Computed values

* SSeW in #6, -2.4% biaxial strain in the (001) plane: PET-MAD-S 1.6+D3(BJ) (machine-learned potential) mean atomic volume 18.6 Å^3/atom
* Mg2ZrGeO6 in R3: SevenNet-l3i5 (machine-learned potential) mean atomic volume 11.0 Å^3/atom
* ordered In0.375Ga0.625N in #6, +1.5% biaxial strain in the (001) plane, other dimensions held: PBEsol average nearest-neighbor distance ⟨dNN⟩ 1.999 angstrom, d_min(In–first shell) 2.127 angstrom, distance from In to its farthest first-shell neighbor 2.191 angstrom
* LaIn3 in Pm-3m: LDA+U mean atomic volume 25.3 Å^3/atom
* Mg2Pb in Fm-3m, at 4 GPa: mBJ (remark: doubtful: the gap is so narrow that the bands may be inverted) hole effective mass (harmonic mean over directions) 0.127 m_0; vs experimental value: Mg2Pb (Fm-3m) at ambient pressure: hole mass 0.35 m_e
* Pb2SnO4 in P42/mbc, at 4 GPa: AM05 computed band gap 1.98 eV
* C2NbSi2Sn in #44, at 3 GPa: PBEsol mean atomic volume 14.3 Å^3/atom
* BaSO4 in F-43m: PBEsol G_VRH 22.84 GPa, Hill-averaged Young's modulus 59.52 GPa, second-order elastic constant C11 73.58 GPa, second-order elastic constant C12 38.82 GPa, second-order elastic constant C44 27.41 GPa; vs experimental value: BaSO4 (barite, Pnma): shear modulus 22.8 GPa (298 K, Voigt-Reuss-Hill average), Young's modulus 57.8 GPa (polycrystal, natural massive barite)
* ordered GeS1.5Se0.5 in #156: MACE-MPA-0 (machine-learned potential) (remark: doubtful: it includes the strain energy of another functional's geometry) formation energy from the elements -0.14 eV atom⁻¹
* Bi2FeO6Ru in #12, at 4.5 GPa: r2SCAN density of electronic states g(E) within roughly 0.2 eV on either side of the Fermi level 0.306 states/eV per atom, near-EF spin polarization -84.64 %, max. atomic spin moment ms 3.989 Bohr magnetons
* wurtzite BP, +1% biaxial strain in the (0001) plane: LDA hole effective mass (harmonic mean over directions) 0.372 m_0, strain energy per atom 3.356 meV/atom, average in-plane stress (σxx + σyy)/2 (tensile > 0) 4.663 GPa
* FeNbO6Sr2 in #123, on the lattice of Ba2FeNbO6: r2SCAN+rVV10 net magnetic moment μ 0.48 μB per atom
* O8TaV3 in #38, +1% uniaxial strain along [010]: MACE-MPA-0 (machine-learned potential) mean atomic volume 13.2 Å^3/atom
* GeO4Zr in #115, on the lattice of HfZrO4: GW (G0W0 from PBE) computed Eg^dir 0.695 eV
* Ba2FeO6Ta in #123, -2.4% uniaxial strain along [100]: PBE (remark: not the ground state) lattice parameter c 8.641 angstrom, theoretical density 7.323 g/cm3, average nearest-neighbor distance ⟨dNN⟩ 2.148 angstrom, d_min(Ba–first shell) 2.788 angstrom, distance from Ba to its farthest first-shell neighbor 3.099 angstrom, mean transverse normal strain 0.774 %
* Mo2Ta in #139: PBEsol formation energy from the elements -0.17 eV atom⁻¹
* AlAsGa4N6 in #156: HSE06@PBE computed Eg^dir 1.289 eV
* Sr2HfZrO6 in I4/m: LDA lowest q = 0 optical phonon frequency ν_opt (minus sign if imaginary) -83.77 1/cm
* O2Si in #181, +1.5% uniaxial strain along [1-100]: r2SCAN strain energy per atom 1.278 meV/atom, uniaxial normal stress (compression negative) 2.064 GPa
* Ba2ZrSnO6 in Fm-3m: PBEsol formation energy from the elements -2.94 eV atom⁻¹
* CN2Zr3 in #164: SevenNet-0 (machine-learned potential) lowest q = 0 optical phonon frequency ν_opt (minus sign if imaginary) 111.4 1/cm
* Ba2O6ScTa in #123: PW91 (remark: doubtful: it includes the strain energy of another functional's geometry) formation energy from the elements -3.21 eV atom⁻¹
* NbO8TaV2 in #12: PET-OMat-S (machine-learned potential) mean atomic volume 11.6 Å^3/atom
* Rb2KBiF6 in Fm-3m: PBEsol hole effective mass (harmonic mean over directions) 1.890 m_0